First-principles data

trigonal Al3Cu2 (No. 164), freestanding (10-10) thin film (t = 2.91 nm), 25 atomic layers, Al-terminated on both sides, T = 300 K, transport along [1-210]; RPBE on rescaled r2SCAN geometries (remark: not checked against measurements); Sharvin conductance per unit width with E_F shifted by -0.2 eV 21.2 G₀/nm; Sharvin conductance per unit width with E_F shifted by -0.1 eV 21.0 G₀/nm; Sharvin conductance per unit width with E_F shifted by +0.1 eV 21.6 G₀/nm; Sharvin conductance per unit width with E_F shifted by +0.2 eV 21.4 G₀/nm
interstitial In near the a-HfO2/a-In3GaZn2O8 interface, in a-In3GaZn2O8, 0.7 Å from interface 1, bonded to 5 O when q = +3 and to 1 Hf + 3 O + 1 Zn when q = +1; TASK (remark: one site in one model; the same calculation in HSE06 missed its lab check); effective electron correlation energy, U_eff, of the defect in charge state +2 -0.76 eV
conversion of adsorbed MoBr4 and adsorbed SiI3 into adsorbed MoBr3 and adsorbed SiBrI3 on Si-terminated Mo5Si3(110); optB88-vdW//rev-vdW-DF2 (remark: this method puts whole depositions too far uphill); ΔE_r (each adsorbed species calculated separately) -1.68 eV
GaN(10-10) (clean surface), N atom (in NH2; bonded to 2 H, and to 2 Ga of the surface) of the adsorbed product of the step NH3 → NH2* + H* (NH3 dissociates at a bond to H), surface coverage 1.01 nm⁻²; r2SCAN+rVV10 (remark: the product may have lower forms); internuclear distance of the nitrogen-hydrogen bond 1.02 Å; d_min(N_ads–Ga_surf) 2.03 Å; longest N–Ga bond length to the surface 2.15 Å; vertical offset Δz from the highest non-H atom of the pre-adsorption surface 1.5 Å
In2O3 in the amorphous phase, O atom (bonded to 4 In; 3.82 Å from the defect) at interstitial H (charge +1; as a hydroxyl; nearest metals In at 2.7 Å, In at 2.7 Å, In at 2.7 Å, In at 3.2 Å and In at 3.8 Å); HSE06 on r2SCAN geometries (remark: such values missed their lab check; a learned potential made the glass; the structure isn't a minimum in HSE06); ¹⁷O quadrupole coupling C_Q (eQV_zz/h) 2.49 MHz
amorphous SiO2 surface carrying 4.1 × 10¹⁴ OH/cm², band of the symmetric C-H stretch of CH3 bonded to C (2 modes per cell) at the reacting site before the step O-H* + (O)2Hf(NEtMe)2* → (O)3Hf(NEtMe)* + HNEtMe (earlier: Hf(NEtMe)4 binds at O-H and loses NEtMe as HNEtMe, then the grafted group loses NEtMe as HNEtMe to another O-H), 1.5 nm² surface cell; PBEsol (remark: not checked against measurements; one small patch, and a learned potential made the glass; rough, from few k-points); sum of the two in-plane components of the infrared intensity per cell 1.3 km/mol
zinc-blende InP (F-43m), W on In's site, neutral, 1 unpaired electron; HSE06 (partly with r2SCAN force constants) + T-matrix and Boltzmann transport (remark: the same calculation in r2SCAN missed its lab check; leaves out scattering by the defect's spin or reorientation; from a small supercell, whose images affect the defect strongly); critical defect density n_c for a 10% loss of lattice thermal conductivity (LTC) at room temperature 6e+18 cm^-3; critical defect density n_c for a 50% loss of lattice thermal conductivity (LTC) at room temperature 9.2e+19 cm^-3
the gas-phase protolysis AlH(CH3)2 + HBr → Al(CH3)2Br + H2; PBE0-D3(BJ)//ωB97X-D3(BJ); Δ_rH(298 K) -159.5 kJ/mol